Computed values

Rb2U3O8(TeO3)2 [P-1] / DFT (r2SCAN) / average Bader volume of Rb: 26.5 Å³ / average Bader volume of U: 14.5 Å³ / average Bader volume of Te: 22.0 Å³ / average Bader volume of O: 16.6 Å³
InTa3Se6 [P63/mcm] / r²SCAN+rVV10 / average Bader volume of In: 30.2 Å³ / average Bader volume of Ta: 14.2 Å³ / average Bader volume of Se: 28.3 Å³
Ag4Zn [I4/m] / DFT (r2SCAN) / average Bader volume of Ag: 17.4 Å³ / average Bader volume of Zn: 13.8 Å³
SrCeGe2O7 [C2] / DFT (r2SCAN) / average Bader volume of Sr: 17.6 Å³ / average Bader volume of Ce: 16.4 Å³ / average Bader volume of Ge: 8.1 Å³ / average Bader volume of O: 16.7 Å³
Ta3Nb4W [P4/mmm] / DFT (r2SCAN) / average Bader volume of Ta: 18.3 Å³ / average Bader volume of Nb: 16.4 Å³ / average Bader volume of W: 20.9 Å³
BaCr2O7 [C2/c] / DFT (r2SCAN) / average Bader volume of Ba: 24.1 Å³ / average Bader volume of Cr: 7.3 Å³ / average Bader volume of O: 17.3 Å³
LaNb2O6Cl [Pnma] / DFT (r2SCAN) / average Bader volume of La: 19.0 Å³ / average Bader volume of Nb: 9.2 Å³ / average Bader volume of O: 14.0 Å³ / average Bader volume of Cl: 28.8 Å³
AgZnF6 [P-31c] / DFT (r2SCAN) / average Bader volume of Ag: 11.1 Å³ / average Bader volume of Zn: 8.1 Å³ / average Bader volume of F: 13.4 Å³
hexagonal YPdAl / DFT (r2SCAN) / average Bader volume of Y: 15.6 Å³ / average Bader volume of Pd: 29.5 Å³ / average Bader volume of Al: 14.5 Å³
TiCrPd14 [P4/mmm] / DFT (r2SCAN) / average Bader volume of Ti: 9.3 Å³ / average Bader volume of Cr: 10.4 Å³ / average Bader volume of Pd: 15.5 Å³
MnSnSb [Fmmm] / DFT (r2SCAN) / average Bader volume of Mn: 13.8 Å³ / average Bader volume of Sn: 24.7 Å³ / average Bader volume of Sb: 26.4 Å³
TaPd6In [P4/mmm] / DFT (r2SCAN) / average Bader volume of Ta: 12.8 Å³ / average Bader volume of Pd: 16.1 Å³ / average Bader volume of In: 15.0 Å³
La3Co2ScO9 [P-3m1] / r²SCAN+U / average Bader volume of La: 17.5 Å³ / average Bader volume of Co: 6.7 Å³ / average Bader volume of Sc: 7.4 Å³ / average Bader volume of O: 11.1 Å³
Cs3Ho2Br9 [R-3c] / r²SCAN+rVV10 / average Bader volume of Cs: 38.9 Å³ / average Bader volume of Ho: 15.5 Å³ / average Bader volume of Br: 39.2 Å³
SrCaCuO3 [C2/m] / r²SCAN+U / average Bader volume of Sr: 16.0 Å³ / average Bader volume of Ca: 11.7 Å³ / average Bader volume of Cu: 11.6 Å³ / average Bader volume of O: 13.8 Å³
Sn2SeS3 [Pm] / r²SCAN+rVV10 / average Bader volume of Sn: 15.0 Å³ / average Bader volume of Se: 30.1 Å³ / average Bader volume of S: 27.8 Å³
AgTaO(SeO3)2 [Cmcm] / r²SCAN+rVV10 / average Bader volume of Ag: 19.8 Å³ / average Bader volume of Ta: 9.0 Å³ / average Bader volume of Se: 13.2 Å³ / average Bader volume of O: 13.7 Å³
TlCd2InCl8 [C2/m] / r²SCAN+rVV10 / average Bader volume of Tl: 33.4 Å³ / average Bader volume of Cd: 18.3 Å³ / average Bader volume of In: 13.6 Å³ / average Bader volume of Cl: 30.3 Å³
CrPd12Pt3 [P4/mmm] / DFT (r2SCAN) / average Bader volume of Cr: 10.5 Å³ / average Bader volume of Pd: 14.8 Å³ / average Bader volume of Pt: 16.9 Å³
CsGeBr2F [Cm] / r²SCAN+rVV10 / average Bader volume of Cs: 39.5 Å³ / average Bader volume of Ge: 19.0 Å³ / average Bader volume of Br: 39.1 Å³ / average Bader volume of F: 19.3 Å³
SrCu2Zn5 [Immm] / DFT (r2SCAN) / average Bader volume of Sr: 18.9 Å³ / average Bader volume of Cu: 16.6 Å³ / average Bader volume of Zn: 17.2 Å³
CaVO(AsO4) [P21] / DFT (r2SCAN) / average Bader volume of Ca: 12.3 Å³ / average Bader volume of V: 8.0 Å³ / average Bader volume of As: 7.5 Å³ / average Bader volume of O: 14.1 Å³
La6CoIn2C [R-3] / DFT (r2SCAN) / average Bader volume of La: 26.7 Å³ / average Bader volume of Co: 22.5 Å³ / average Bader volume of In: 48.5 Å³ / average Bader volume of C: 17.5 Å³
Mn3O2(BO3) [Pbam] / r²SCAN+U / average Bader volume of Mn: 9.1 Å³ / average Bader volume of B: 1.6 Å³ / average Bader volume of O: 12.8 Å³